Simulation summary

formula	symmetry	system	method	result
YMgZn$_{17}$	R3m, rhombohedral	-	DFT-r2SCAN	intraband plasma frequency 4.23 eV; v$_F$,rms 6.97 ×10⁵ m/s; interconnect figure of merit ρλ 20.1 ×10⁻¹⁶ Ω m²; minimum unscreened plasma frequency 4.12 eV; plasma frequency along the direction where it is highest 4.29 eV; resistivity × MFP along the best axis 19.7 ×10⁻¹⁶ Ω m²
RbSrI2Cl	P4/mmm	-	r2SCAN+rVV10	calculated bandgap energy 4.14 eV
C$_{18}$H$_9$N$_5$	P$\bar{1}$, triclinic	-	r2SCAN+rVV10	DOS effective mass m$_d$* of the conduction band 10 m_e; conduction band effective density of states N$_c$ at room temperature 8e+20 cm⁻³; splitting between the lowest and second-lowest conduction bands 0.03 eV; effective mass of holes 16 m_e; density-of-states mass m$_d$* for holes 9.4 m_e; N$_v$ at room temperature 7.2e+20 cm⁻³
CsRbPbCl4	I4mm	-	r2SCAN+rVV10 shifted to the HSE06 gap	long-wavelength refractive index 1.77; optical dielectric constant 3.14; refractive index at 589 nm 1.83; birefringence Δn at long wavelengths 0.039; birefringence (λ = 589 nm) 0.068; Abbe coefficient 15
La$_3$CS$_2$	C2/c, monoclinic	-	DFT-HSE06	calculated bandgap energy 0.00 eV
MgAl$_5$	P1, triclinic	-	DFT-r2SCAN	ρλ along the worst axis 7.00 ×10⁻¹⁶ Ω m²
Sr$_2$BiMnS$_5$	Cmc2$_1$, orthorhombic	-	r2SCAN shifted to the HSE06 gap	refractive index for 589 nm light polarised parallel to the a-axis 2.88; refractive index along the b axis at 589 nm 2.81; c-axis refractive index at 589 nm 2.62
SbI$_3$Cl$_8$	P$\bar{1}$, triclinic	121Sb Mössbauer effect	r2SCAN+rVV10	Sb Mössbauer isomer shift with respect to InSb 4.34 mm/s; Sb quadrupole coupling constant -4.50 mm/s; electric field gradient V$_{zz}$ at Sb 10.3 ×10²¹ V/m²; asymmetry parameter η of the Sb EFG tensor 0.42
ZrNi$_4$Ir	F$\bar{4}$3m, cubic	-	r2SCAN with spin–orbit coupling	μ$_{orb}$ of Zr (spins ∥ a) -0.002 μ_B; μ$_{orb}$ of Ni (spins ∥ a) 0.006 μ_B; μ$_{orb}$ of Ir (spins ∥ a) 0.091 μ_B
ordered Cs$_2$Rb$_{0.5}$K$_{0.5}$As	P$\bar{6}$m2, hexagonal	-	DFT-HSE06	calculated smallest direct gap 0.82 eV; calculated SOC-corrected band gap 0.55 eV
Y$_2$TiSi$_2$	P4/mbm, tetragonal	-	DFT-r2SCAN	electric field gradient V$_{zz}$ at Y -0.50 ×10²¹ V/m²; asymmetry parameter η of the Y EFG tensor 0.71; electric field gradient V$_{zz}$ at Ti 2.44 ×10²¹ V/m²; asymmetry parameter η of the Ti EFG tensor 0.00; modulus of the titanium nuclear quadrupole coupling e²Qq/h 14.6 MHz; frequency of the uppermost Ti NQR line 3.12 MHz
Nb$_5$V$_2$Mo$_5$	C2/m, monoclinic	-	DFT-r2SCAN	ρλ along the worst axis 8.96 ×10⁻¹⁶ Ω m²
V$_6$O$_7$F$_5$	C2, monoclinic	-	r2SCAN+U	ΔE$_f$ -2.76 eV atom⁻¹
La2Ag3ZnSn4	P-4m2	-	DFT-r2SCAN	d$_{NN}$(Ag–Sn) 2.65 Å; d$_{NN}$(Zn–Sn) 2.76 Å; d$_{NN}$(La–Sn) 3.46 Å
Lu$_2$GeO$_5$	C2/c, monoclinic	-	DFT-r2SCAN	Pugh's ratio B/G 1.61; speed of sound (longitudinal) 4.56 km/s; transverse elastic wave velocity v$_t$ 2.66 km/s; average sound speed v$_{avg}$ 2.95 km/s; θ$_D$ 369 K; κ$_{ph}$,min 0.97 W/(m K)
L12 MnZn$_3$	Pm$\bar{3}$m, cubic	-	DFT-r2SCAN	imaginary part of the interband dielectric function at 0.5 eV 28; imaginary part of the interband dielectric function at 0.75 eV 30; imaginary part of the interband dielectric function at 1 eV 26; imaginary part of the interband dielectric function at 1.25 eV 42; imaginary part of the interband dielectric function at 1.5 eV 41; imaginary part of the interband dielectric function at 2 eV 29
C$_{10}$H$_{14}$S$_2$	C2/c, monoclinic	-	r2SCAN with spin–orbit coupling	VB spin splitting 0.00 meV; linear-in-k valence-band spin-splitting parameter 0.00 eV Å; spin splitting of the conduction band 0.00 meV; CB spin-splitting coefficient α 0.00 eV Å
KTlCrO$_4$	Cmcm, orthorhombic	-	DFT-r2SCAN	occupation n_3p per K atom 6.0; mean energy of the filled potassium 3p states measured from the valence band edge -12.34 eV; occupation n_6s per Tl atom 1.8; mean energy of the filled thallium 6s states measured from the valence band edge -2.82 eV; occupation n_6p per Tl atom 0.5; mean energy of the filled thallium 6p states measured from the valence band edge -3.44 eV
hexagonal Laves phase TmOs$_2$	-	-	DFT-r2SCAN	wavelength of the dip in R(λ) 470 nm; R$_{min}$ at the reflectivity dip 55 %
ZnCrSnS$_4$	Imma, orthorhombic	-	DFT-r2SCAN	DOS at E$_F$ 0.40 per eV per atom
ThNI	P4/nmm, tetragonal	-	DFT-HSE06	calculated smallest direct gap 3.72 eV; calculated SOC-corrected band gap 3.43 eV; calculated direct gap E$_g$,dir with spin-orbit coupling included 3.43 eV
Ce$_2$N$_2$Te	I4/mmm, tetragonal	-	DFT-r2SCAN	mean net atomic charge of Ce from Bader analysis 1.97 e; mean net atomic charge of N from Bader analysis -1.43 e; mean net atomic charge of Te from Bader analysis -1.09 e
C10H2Ag4O8	P21/c	-	r2SCAN+rVV10	electron mass parallel to the b-axis 3.7 m_e; effective electron mass at 12° to the a direction 4.0 m_e; electron effective mass in a direction tilted 12 degrees from the perpendicular to the ab plane 15 m_e
CsNa2Cu3As2	R-3m	-	DFT-r2SCAN	energy spacing of the two uppermost valence bands 0.00 eV
TlMo$_2$O$_2$Cl$_7$	P$\bar{1}$, triclinic	-	r2SCAN+U+rVV10	mean net atomic charge of Tl from Bader analysis 0.80 e; mean net atomic charge of Mo from Bader analysis 2.25 e; mean net atomic charge of O from Bader analysis -0.69 e; mean net atomic charge of Cl from Bader analysis -0.56 e
YTaFe$_4$	F$\bar{4}$3m, cubic	-	DFT-r2SCAN	stiffness matrix element C$_{11}$ 213 GPa; stiffness matrix element C$_{12}$ 89.6 GPa; stiffness matrix element C$_{44}$ 82.2 GPa
La$_2$MgIn$_3$	Fmmm, orthorhombic	-	DFT-r2SCAN	electric field gradient V$_{zz}$ at Mg 1.94 ×10²¹ V/m²; asymmetry parameter η of the Mg EFG tensor 0.04; modulus of the magnesium nuclear quadrupole coupling e²Qq/h 9.33 MHz; frequency of the uppermost Mg NQR line 2.80 MHz
C$_{26}$H$_{36}$N$_2$O$_{10}$Zn	C2, monoclinic	-	r2SCAN+rVV10	⟨V$_{Bader}$⟩(N) 12.0 Å3; ⟨V$_{Bader}$⟩(H) 5.7 Å3; ⟨V$_{Bader}$⟩(Zn) 11.5 Å3; ⟨V$_{Bader}$⟩(C) 9.1 Å3; ⟨V$_{Bader}$⟩(O) 17.2 Å3
Ca$_2$Rh$_4$AuSb$_3$	P$\bar{4}$m2, tetragonal	-	DFT-r2SCAN	elastic shear modulus 25.5 GPa; E-modulus 71.2 GPa; Poisson's ratio ν 0.39; ρ 8.47 g/cm^3; bulk modulus B 108 GPa; universal anisotropy index A^U 0.68
Sr$_2$Au$_5$Ga$_2$	P4/mmm, tetragonal	-	DFT-r2SCAN	⟨V$_{Bader}$⟩(Sr) 17.7 Å3; ⟨V$_{Bader}$⟩(Au) 25.4 Å3; ⟨V$_{Bader}$⟩(Ga) 16.7 Å3
Tl$_2$Zr$_3$S$_6$	C2/m, monoclinic	-	DFT-HSE06	calculated SOC-corrected band gap 0.00 eV
SrAg4Al6	P-6m2	-	DFT-r2SCAN	occupation n_4d per Ag atom 9.7; normalized first moment of the occupied Ag 4d projected density of states about E$_F$ -6.08 eV; occupation n_3p per Al atom 2.4; normalized first moment of the occupied Al 3p projected density of states about E$_F$ -3.63 eV